formula, space group, system, method, electron-phonon resistivity at 300 K [micro-ohm cm], experiment
rock-salt ZrN, Fm-3m, -1.6% biaxial strain in the (110) plane, DFT-PBEsol, 10.5, "unstrained ZrN (fcc, Fm-3m): resistivity = 21 μΩ cm"